Computed values

Compound	Symmetry	Functional	N(E) within ~0.2 eV of E_F [states/eV per atom]	⟨v_F⟩ [10⁵ m/s]	ħω_p (directional average) [eV]	Mean ρ_0 × λ over crystal directions [10⁻¹⁶ Ω m²]
rock-salt TiC	Fm-3m	DFT (PBEsol)	0.150	5.629	3.581	23.65